Simulation summary

According to HSE06, K2PdS (space group P3121) has a formation enthalpy of -0.7 eV/atom.
According to r²SCAN+rVV10, Ge3Se4S (space group C2/m) has a formation enthalpy of -0.2 eV/atom.
According to r2SCAN, rhombohedral Mn₄GeSi₃ (space group R3, rhombohedral) has a formation enthalpy of -0.2 eV/atom.
According to r2SCAN, tetragonal Ti₆ReOs₄Bi (space group P4/mmm, tetragonal) has a formation enthalpy of -0.6 eV/atom.
According to r2SCAN, tetragonal Nb₃Re₂Sn₂ (space group I4/mmm, tetragonal) has a formation enthalpy of -0.1 eV/atom.
According to B3LYP, triclinic LiCu₁₅InB₁₅S₃₂ (space group P1, triclinic) has a formation enthalpy of -0.4 eV/atom.
According to r2SCAN, FeCoPt7 (space group P312) has a formation enthalpy of -0.2 eV/atom.
At the r2SCAN level, orthorhombic CsIrPtSiAs (space group C222₁, orthorhombic) shows a formation enthalpy of -0.6 eV/atom.
According to r²SCAN+rVV10, tetragonal MgHfN₂ (space group I4₁/amd, tetragonal) has a formation enthalpy of -1.7 eV/atom.
At the r2SCAN level, HfZr3CN3 (space group Pm-3m) shows a formation enthalpy of -1.7 eV/atom.
According to r2SCAN, rhombohedral Mg₂V₅B₁₂ (space group R-3m, rhombohedral) has a formation enthalpy of -0.6 eV/atom.
According to r2SCAN, cubic HfTiRu₂ (space group Fm-3m, cubic) has a formation enthalpy of -0.8 eV/atom.